K₂UO₃S (Immm, orthorhombic) by r²SCAN+SOC → r2SCAN+SOC band gap 1.50 eV
LuAlO3 (P63/mmc) by DFT (r2SCAN) → 2p-projected electron count per O site in the occupied bands 5.1, centroid of the occupied O 2p PDOS (E_VBM = 0) -2.85 eV